[r²SCAN molecular dynamics] adsorbate-free Au(100), recoil ejection of Au from the surface, outward impulse perpendicular to the surface on the uppermost Au atom with 8 Au–Au bonds to the slab, recoil energy 4.465 eV, 0 K cell of area 1.35 nm², single simulation: kinetic energy of the Au along the normal (at 24.9 fs) = 4.14 eV, kinetic energy of the Au along the normal (at 52.64 fs) = 3.48 eV, kinetic energy of the Au along the normal (at 83.38 fs) = 2.71 eV, kinetic energy of the Au along the normal (at 112.35 fs) = 2.06 eV, kinetic energy of the Au along the normal (at 154.35 fs) = 1.34 eV, kinetic energy of the Au along the normal (at 202.35 fs) = 0.81 eV
[HSE06 on r²SCAN geometries] amorphous Ga-Zn oxide (Ga:Zn = 5:1), Ga atom (bonded to 4 O at 1.83 to 1.85 Å) (the higher in coupling of 2 such), defect-free, quenched sample 6 (remark: such values missed their lab check; a learned potential made the glass; the sign means little, as η is near 1): quadrupole coupling C_Q of ⁷¹Ga = -15.5 MHz
[r2SCAN] amorphous In-Ga-Zn oxide (In:Ga:Zn = 3:2:1), Ga atom (with a share of the trapped electrons; neighbours O at 1.83, 1.89 and 1.91 Å; nearest metal Ga at 2.44 Å; 1.66 Å from the defect) at an O vacancy (charge 0; the missing O was bonded to 2 In and 2 Ga; nearest metals Ga at 1.7 Å, Ga at 1.8 Å, In at 2.0 Å, In at 2.4 Å and In at 3.5 Å) (remark: a learned potential made the glass; includes a lasting rearrangement of the glass): gain of s electrons in the atom's sphere (relative to the same atom without the defect) = 0.08
[RPBE//r²SCAN+rVV10] initially bare Ir(100), after adsorbing 27.2 F per nm², removal of one surface atom as IrF2(g), 1.18 nm² cell (remark: not checked against measurements; a rebuilt layer, which a real surface needn't reach; an upper bound): removal energy (at the easiest site found, with any ligands taken from the surface) = 1.59 eV
[PBEsol on HSE06 geometries] monoclinic HfO2 (P21/c), Lu on Hf's site next to Sn on Hf's site, charge +1, spin 1, about C1 symmetry, nucleus: O with 3 Hf at 2.03 to 2.16 Å, 2.79 Å from the atom with the most spin: isotropic ¹⁷O hyperfine coupling a = -1.96 MHz, axial ¹⁷O hyperfine coupling b (A∥ = a + 2b) = -5.38 MHz, quadrupole coupling eQVzz/h of ¹⁷O = -1.14 MHz, net spin on the atom (in its Voronoi cell) = 0.068 electrons
[ωB97M-V/C-PCM//B3LYP-D4] the aqueous cleavage of the B-O bond of BF2-OSi(OH)3 (a cluster model of borosilicate glass) by H2F3⁻, 3 further explicit waters, etchant at 1 mol/L, associative path (remark: this method missed its lab check; no saddle was found, so a constrained structure stands in for it): Gibbs energy of the first transition state relative to the separated reactants (B-O forms and 2 H transfers, 25 °C) = 14.6 kJ/mol
[r²SCAN on HSE06 geometries] α-Al₂O₃, Tc substituting for Al (Tc(Al)), charge +3, spin 1/2, about C1 symmetry, nucleus: O with 1 Tc at 1.84 Å and 3 Al at 1.93 to 2.16 Å, 1.84 Å from the atom with the most spin: quadrupole coupling eQVzz/h of ¹⁷O = -2.71 MHz, net spin on the atom (in its Voronoi cell) = 0.070 electrons
[ωB97M-V/SMD//B3LYP-D4 with 12 explicit outer waters] Pt(OH)₄(H₂O)₂(aq) + H⁺ + NO₃⁻ = Pt(NO₃)(OH)₃(H₂O)₂(aq) + H₂O, ligand, in any protonation state: nitrate (remark: not checked against measurements, and ωB97M-V/SMD's mean absolute error on binding constants is 2.5 log units): log10 of the equilibrium constant at 25 °C = 3.2, standard Gibbs energy of reaction at 25 °C = -18.5 kJ/mol
[ωB97X-D3(BJ)] the reactant complex of the gas-phase ligand exchange Hf(CH3O)4 + Zn(C2H5)2 → Hf(C2H5)(CH3O)3 + Zn(C2H5)(CH3O), singlet: Hf-O distance (bond that the reaction breaks) = 1.95 Å, Hf-O Mayer bond order (bond that the reaction breaks) = 0.86, Zn-C distance (bond that the reaction breaks) = 1.98 Å, Zn-C Mayer bond order (bond that the reaction breaks) = 0.97, Hf-C distance (bond that the reaction forms) = 3.39 Å, Hf-C Mayer bond order (bond that the reaction forms) = 0.05
[TASK on r²SCAN geometries] fluorine-doped cubic SrTiO₃ (space group Pm-3m), 4.17% O-site substitution, 2.1×10²¹ cm⁻³, regularly spaced neutral dopants, constrained to the pristine r2SCAN cell, no SO coupling (remark: not checked against measurements; forms that distort the whole host were lower): shift on doping of the lowest level into which the valence band edge splits = -0.477 eV, spectral weight of the lowest level into which the valence band edge splits = 14 %, shift on doping of the second-lowest level into which the valence band edge splits = -0.348 eV, spectral weight of the second-lowest level into which the valence band edge splits = 8 %, shift on doping of the third-lowest level into which the valence band edge splits = -0.071 eV, spectral weight of the third-lowest level into which the valence band edge splits = 40 %
[PBEsol (partly with r²SCAN force constants) + T-matrix and Boltzmann transport] GaSb, Hf substituting for Ga (Hf(Ga)), q = +1, defect density 1×10²⁰ cm⁻³, without phonon-carrier scattering (remark: the same calculation in r2SCAN missed its lab check on dopants that give free carriers; the host's gap nearly or wholly closes in this functional): lattice thermal conductivity at 300 K (with only the defect's mass change) = 18.3 W/(m K)
[HSE06 (partly with r²SCAN force constants) + T-matrix] beta-Ga2O3 (C2/m), Bi on Ga's site, octahedral Ga site, neutral (remark: not checked against measurements): lowest resonant phonon-scattering frequency (sharp or broad, from the scattering phase shifts) = 1.5 THz
[LC-ωPBE-D3(BJ)/SMD//B3LYP-D4] Si(GeH₃)₃-H + H₂O₂ + F⁻ in water, oxidation at the Si-H bond (cluster model of SiGe), stepwise oxidation mechanism, with 3 additional explicit waters, etchant as a preformed complex at 1 M (remark: this method missed its lab check; the change with temperature is unreliable): log10 of the Eyring rate per bond in s⁻¹ (80 °C, 1 mol/L of preassociated etchant) = -11.9
[PBEsol on HSE06 geometries] hafnon (HfSiO₄), vanadium substituting for Hf, charge -1, spin 1, about Cs symmetry, nucleus: O with 1 Si at 1.62 Å, 1 V at 2.16 Å and 1 Hf at 2.21 Å, 2.16 Å from the atom with the most spin: isotropic ¹⁷O hyperfine coupling a = 1.91 MHz, axial ¹⁷O hyperfine coupling b (A∥ = a + 2b) = 0.54 MHz, quadrupole coupling eQVzz/h of ¹⁷O = 3.00 MHz, net spin on the atom (in its Voronoi cell) = 0.022 electrons
[LAK on r²SCAN geometries] amorphous InGaZnO₄ generated with a cooling rate of 270 K/ps, O atom (bonded to 2 Ga and 1 Zn; 2.64 Å from the defect) at an O vacancy with one H 2.1 Å away (charge -1; as H on metal; the missing O was bonded to 1 Ga and 3 Zn; the metals nearest to the vacant site are Ga at 1.7 Å, Zn at 1.8 Å, Zn at 2.0 Å, Zn at 2.6 Å and Zn at 2.7 Å) (remark: such values missed their lab check; a learned potential made the glass; it may ionize in a larger cell; metals trap two of the electrons, and in HSE06 such forms are almost never as stable as charge +1; includes a lasting rearrangement of the glass): quadrupole coupling C_Q of ¹⁷O = -4.22 MHz
[r2SCAN] SiC (P6₃mc), Mg substituting for Si at the Si core of an intrinsic (vacancy-type) Frank partial, 4H polytype, b = 1/4[0001], line direction ⟨11-20⟩, fault plane (0001), lowest-energy core found, one defect every 12.3 Å along the line (remark: this method missed its lab check in Si; the clean core has a lower form, which was corrected for; the core shifts or is rebuilt, so it depends on the defects' spacing): binding energy to the dislocation (positive if they attract, Fermi level at mid-gap, charge 0 at the core and -2 in the bulk) = 2.60 eV, binding energy to the dislocation (positive if they attract, charge +1) = 4.46 eV, binding energy to the dislocation (positive if they attract, charge 0) = 3.90 eV, binding energy to the dislocation (positive if they attract, charge -1) = 3.00 eV, binding energy to the dislocation (positive if they attract, charge -2) = 2.11 eV